DFT results

Within LAK on r²SCAN geometries, an O atom (bonded to 1 In and 2 Ga; 2.87 Å from the defect) at interstitial H (charge -1; as H on metal; nearest metals Ga at 1.6 Å, Ga at 2.3 Å, In at 2.5 Å, Ga at 3.0 Å and Ga at 3.2 Å) in non-crystalline InGaZnO4 formed by cooling at 270 kelvin per picosecond (remark: such values missed their lab check; a learned potential made the glass; usually not the lowest form at this charge) is found to have a ¹⁷O quadrupole coupling constant (C_Q) of 5.40 MHz.
An O atom (bonded to 1 In and 2 Ga; 3.50 Å from the defect) at interstitial H (charge -1; as a hydroxyl; nearest metals Ga at 2.3 Å, Ga at 2.4 Å, Ga at 2.5 Å, In at 2.5 Å and In at 2.8 Å) in amorphous phase of In-Ga-Zn-O with 2:3:1 cation stoichiometry was studied in HSE06 on r²SCAN geometries (remark: such values missed their lab check; a learned potential made the glass; it may ionize in a larger cell; metals trap two of the electrons, and in HSE06 such forms are almost never as stable as charge +1; the sign means little, as η is near 1), where its ¹⁷O quadrupole coupling constant (C_Q) equals 5.51 MHz.
Within LAK on r²SCAN geometries, an O atom (bonded to 2 In and 2 Zn; 2.83 Å from the defect) at an O vacancy holding one H (charge +1; as H on metal; the missing O was bonded to 1 In, 1 Ga and 1 Zn; nearest metals Zn at 1.8 Å, In at 2.2 Å, Ga at 2.7 Å, Zn at 3.3 Å and Zn at 3.7 Å) in amorphous In-Ga-Zn oxide (In:Ga:Zn = 1:3:2) (remark: such values missed their lab check; a learned potential made the glass) is found to have a ¹⁷O quadrupole coupling constant (C_Q) of 2.98 MHz.
Within r2SCAN meta-GGA, an O atom (bonded to 4 In; 3.55 Å from the defect) at interstitial H (charge -1; as a hydroxyl; nearest metals Zn at 2.3 Å, In at 2.5 Å, In at 2.6 Å, In at 2.8 Å and In at 2.8 Å) in a-In-Zn-O (cation ratio In:Zn = 1:1) (remark: such values missed their lab check; a learned potential made the glass; metals trap two of the electrons, and in HSE06 such forms are almost never as stable as charge +1; includes a lasting rearrangement of the glass) is found to have a ¹⁷O quadrupole coupling constant (C_Q) of -3.72 MHz and an EFG tensor asymmetry of 0.73.
Within r2SCAN meta-GGA, an O atom (bonded to 1 In and 2 Ga at 1.82 to 2.30 Å) in amorphous phase of In-Ga-Zn-O with 2:2:1 cation stoichiometry (defect-free, quenched sample 1) (remark: such values missed their lab check; a learned potential made the glass) is found to have a ¹⁷O quadrupole coupling constant (C_Q) of 5.05 MHz and an EFG tensor asymmetry of 0.25.
An O atom (bonded to 3 In and 1 Zn at 1.95 to 2.24 Å) in amorphous phase of In-Ga-Zn-O with 2:1:1 cation stoichiometry (defect-free, quenched sample 6) was studied in HSE06 on r²SCAN geometries (remark: such values missed their lab check; a learned potential made the glass), where its ¹⁷O quadrupole coupling constant (C_Q) equals -1.89 MHz.
An O atom (bonded to 3 In and 1 Ga at 1.90 to 2.52 Å) in a-In-Ga-O (cation ratio In:Ga = 2:1) (defect-free, quenched sample 2) was studied in HSE06 on r²SCAN geometries (remark: such values missed their lab check; a learned potential made the glass), where its ¹⁷O quadrupole coupling constant (C_Q) equals -2.72 MHz.
Within r²SCAN with semicore states, an O atom (bonded to 1 Ga and 3 Zn at 1.87 to 2.26 Å) in a-Ga-Zn-O (cation ratio Ga:Zn = 2:1) (defect-free, quenched sample 1) (remark: such values missed their lab check; a learned potential made the glass) is found to have a ¹⁷O quadrupole coupling constant (C_Q) of -2.71 MHz.
An O atom (bonded to 2 In and 2 Zn at 2.02 to 2.23 Å) in amorphous In-Ga-Zn oxide (In:Ga:Zn = 1:1:2) (defect-free, quenched sample 4) was studied in r2SCAN meta-GGA (remark: such values missed their lab check; a learned potential made the glass; the sign means little, as η is near 1), where its ¹⁷O quadrupole coupling constant (C_Q) equals -1.85 MHz and its EFG tensor asymmetry equals 0.98.
An O atom (bonded to 3 In and 1 Ga; 3.84 Å from the defect) at interstitial H (charge +1; as a hydroxyl; nearest metals In at 2.6 Å, In at 2.7 Å, Ga at 2.8 Å, In at 2.8 Å and Ga at 2.9 Å) in a-In-Ga-O (cation ratio In:Ga = 1:1) was studied in LAK on r²SCAN geometries (remark: such values missed their lab check; a learned potential made the glass), where its ¹⁷O quadrupole coupling constant (C_Q) equals 2.25 MHz.
Within HSE06 on r²SCAN geometries, an O atom (bonded to 2 In and 1 Ga; 2.46 Å from the defect) at interstitial H (charge -1; as H on metal; nearest metals In at 1.8 Å, In at 2.0 Å, Ga at 2.4 Å, In at 2.9 Å and In at 3.5 Å) in a-In-Ga-O (cation ratio In:Ga = 3:1) (remark: such values missed their lab check; a learned potential made the glass; usually not the lowest form at this charge; includes a lasting rearrangement of the glass) is found to have a ¹⁷O quadrupole coupling constant (C_Q) of 5.28 MHz.
Within LAK on r²SCAN geometries, an O atom (bonded to 4 In; 3.04 Å from the defect) at interstitial H (charge -1; as a hydroxyl; nearest metals In at 2.7 Å, In at 2.8 Å, In at 2.8 Å, In at 2.8 Å and In at 2.9 Å) in amorphous In-Zn oxide (In:Zn = 5:1) (remark: such values missed their lab check; a learned potential made the glass; metals trap two of the electrons, and in HSE06 such forms are almost never as stable as charge +1; includes a lasting rearrangement of the glass) is found to have a ¹⁷O quadrupole coupling constant (C_Q) of 1.35 MHz.
Within r2SCAN meta-GGA, an O atom (bonded to 4 In; 2.69 Å from the defect) at an O vacancy (charge 0; the missing O was bonded to 2 In and 1 Zn; nearest metals In at 1.7 Å, Zn at 1.8 Å, In at 1.9 Å, In at 3.3 Å and Zn at 3.3 Å) in amorphous phase of In-Ga-Zn-O with 3:1:1 cation stoichiometry (remark: such values missed their lab check; a learned potential made the glass; it may ionize in a larger cell; includes a lasting rearrangement of the glass) is found to have a ¹⁷O quadrupole coupling constant (C_Q) of 2.39 MHz and an EFG tensor asymmetry of 0.39.
An O atom (bonded to 2 In and 2 Zn; 2.26 Å from the defect) at interstitial H (charge -1; as a hydroxyl; nearest metals Ga at 2.5 Å, Zn at 2.7 Å, In at 2.7 Å, Zn at 3.1 Å and In at 3.2 Å) in amorphous phase of In-Ga-Zn-O with 4:1:1 cation stoichiometry was studied in HSE06 on r²SCAN geometries (remark: such values missed their lab check; a learned potential made the glass; it may ionize in a larger cell; metals trap two of the electrons, and in HSE06 such forms are almost never as stable as charge +1), where its ¹⁷O quadrupole coupling constant (C_Q) equals -1.79 MHz.
Within HSE06 on r²SCAN geometries, an O atom (neighbours Ga at 1.89 Å (which has 4 O), Zn at 2.06 Å (4 O), In at 2.11 Å (5 O), In at 2.54 Å (6 O); 3.25 Å from the defect) at interstitial H (charge -1; as H on metal; nearest metals Zn at 1.5 Å, Ga at 2.1 Å, In at 3.3 Å, Zn at 3.4 Å and Ga at 3.5 Å) in amorphous phase of In-Ga-Zn-O with 1:2:1 cation stoichiometry (remark: such values missed their lab check; a learned potential made the glass; usually not the lowest form at this charge; includes a lasting rearrangement of the glass) is found to have a ¹⁷O quadrupole coupling constant (C_Q) of 3.62 MHz and an EFG tensor asymmetry of 0.56.
Within HSE06 on r²SCAN geometries, an O atom (bonded to 2 In and 1 Zn; to 2 In and 2 Zn without the defect; 3.52 Å from the defect) at interstitial H (charge +1; as a hydroxyl; nearest metals Zn at 2.3 Å, In at 2.3 Å, Zn at 2.4 Å, Ga at 2.7 Å and Zn at 3.0 Å) in amorphous In-Ga-Zn oxide (In:Ga:Zn = 2:1:3) (remark: such values missed their lab check; a learned potential made the glass) is found to have a ¹⁷O quadrupole coupling constant (C_Q) of -3.36 MHz.